According to r²SCAN, orthorhombic Ga6AsP5 (space group C222) (+0.8% axial strain in the [010] direction) has a theoretical band gap E_g of 1.76 eV.
According to PBEsol+DMFT, ErZrCo2 (space group Fm-3m) (+1.5% biaxial strain in the (110) plane) (remark: 4f levels left out) has a theoretical band gap E_g of 0.00 eV.
At the PET-OMAD-S+D3(BJ) (machine-learned potential) level, monoclinic Sc6S2Se2Te5 (space group C2/m) (under 0.5 GPa pressure) shows an atomic volume of 24.0 Å3/atom.
According to GGA-PBEsol, cubic MoKCsBr6 (space group F-43m) (with the lattice vectors of CsKUBr6) has a net magnetization of 0.22 μB/atom.